First-principles data

At the PBEsol level, tetragonal SnSrBa2O (P4/mmm, tetragonal) (remark: doubtful: the cell and its end members may not have kept one structure) shows an energy relative to the composition-weighted average of Ba3SnO and Sr3SnO in their Pm-3m forms of 19.44 meV atom⁻¹.